{"compound": "clean (111) surface of copper", "system": "surface Cu atom (bonded to 9 Cu, and to N of the adsorbate; 0.2 Å above the adsorbate-free surface's top heavy atom; one of 3 alike) beside reacted Sn(NMe2)4 (split into C6H18N3Sn (on Cu) and C2H6N (on Cu)), areal coverage of 0.67 per square nanometer", "method": "RPBE ΔSCF on r²SCAN+rVV10 geometries", "remark": "its lab check passed, but had no case like this; other products may be lower", "BE(Cu 2p3/2) relative to the Fermi edge with single-line experimental calibration [eV]": 932.48, "Cu 2p3/2 chemical shift referenced to the substrate's own Cu 2p3/2 line [eV]": -0.33}
{"compound": "OH-terminated α-cristobalite SiO₂(101), 4.9 single SiOH/nm²", "system": "reaction O-Ni(acac)* + H2O + H2O → O-Ni(OH)* + Hacac + H2O (co-reactant's ligand exchange; following O-H* + Ni(acac)2 → O-Ni(acac)* + Hacac; the grafted Ni is bonded to one O and one OH of the surface), 1.63 nm² slab cell", "method": "r²SCAN+rVV10", "remark": "not checked against measurements", "E_coads of both molecules before reaction, negative = bound [eV]": -1.73, "net reaction energy including product desorption, from separated reactants to separated products [eV]": 1.19, "reaction energy ΔE, separated reactants → adsorbed products (before desorption) [eV]": -0.91, "total E_des of the two product gases [eV]": 2.10}